Calculated properties

RPBE at r²SCAN's lattice predicts that F on O's site next to P on Si's site in Si2N2O (Cmc21) (charge 0, C1 symmetry) has a length of the defect's F-Si bond of 1.599 Å.
RPBE at r²SCAN's lattice gives F incorporated on the O sublattice neighboring Ti incorporated on the Hf sublattice in hafnium silicate (HfSiO4) (I41/amd, #141) (charge state -1, Cs symmetry) a length of the defect's F-Si bond of 1.651 Å.